At the r2SCAN+rVV10 with HSE06 band edges level, the potassium self-interstitial (K_{i}) in K4GeSe4 (P-43n, #218) (growth conditions most conducive to defect formation) shows a formation energy at the VBM for charge state +1 of -0.40 eV.
According to r2SCAN with HSE06 band edges, a substitutional carbon impurity at the oxygen site (C_{O}) in sodium orthogermanate (P-1, #2) (2i site at (0.35, 0.85, 0.93), under the growth conditions most favorable for the defect) (remark: further charges may be stable) has a formation energy at the VBM for charge state -2 of 12.60 eV.
According to r2SCAN+rVV10 with HSE06 band edges, a substitutional fluorine impurity at the selenium site (F_{Se}) in 4H-gallium selenide (2a site, fractional coordinates 0, 0, 0.36, growth limit where the defect forms most readily) has a formation energy at the VBM for charge state +1 of 1.02 eV, a formation energy at the VBM for charge state 0 of 1.74 eV and a formation energy at the VBM for charge state -1 of 2.59 eV.
At the r2SCAN+rVV10 with HSE06 band edges level, a substitutional lithium impurity at the magnesium site (Li_{Mg}) in CuMgInTe3 (Cm, #8) (growth conditions most conducive to defect formation) shows a formation energy at the VBM for charge state +1 of 1.36 eV, a formation energy at the VBM for charge state 0 of 0.41 eV and a formation energy at the VBM for charge state -1 of 0.63 eV.
At the r2SCAN with HSE06 band edges level, interstitial Ge in Y4GeO8 (Pnma) (in the growth that favours it most) (remark: further charges may be stable) shows a formation energy at the VBM for charge state +4 of -6.28 eV, a formation energy at the VBM for charge state +3 of -3.75 eV, a formation energy at the VBM for charge state +2 of -1.66 eV, a formation energy at the VBM for charge state +1 of 1.34 eV and a formation energy at the VBM for charge state 0 of 3.99 eV.
According to r2SCAN with HSE06 band edges, a vacancy on the oxygen sublattice (V_{O}) in Mg2Pt3O8 (C2/m, #12) (4i, frac. coords. 0.1 0 0.36, atomic μ fixed by the host's decomposition phases) (remark: further charges may be stable) has a formation energy at the VBM for charge state 0 of 1.58 eV and a formation energy at the VBM for charge state -1 of 3.77 eV.
According to r2SCAN with HSE06 band edges, a substitutional indium impurity at the silicon site (In_{Si}) in β-iron disilicide (16g site at (0.13, 0.23, 0.45), under growth conditions most favorable to the defect) has a formation energy at the VBM for charge state +2 of 3.23 eV, a formation energy at the VBM for charge state +1 of 2.78 eV, a formation energy at the VBM for charge state 0 of 2.61 eV and a formation energy at the VBM for charge state -1 of 2.97 eV.
At the r2SCAN+rVV10 with HSE06 band edges level, a substitutional lanthanum impurity at the barium site (La_{Ba}) in BaCa5Te6 (C2/m, #12) (growth conditions most conducive to defect formation) (remark: further charges may be stable) shows a formation energy at the VBM for charge state +1 of -2.07 eV and a formation energy at the VBM for charge state 0 of 0.16 eV.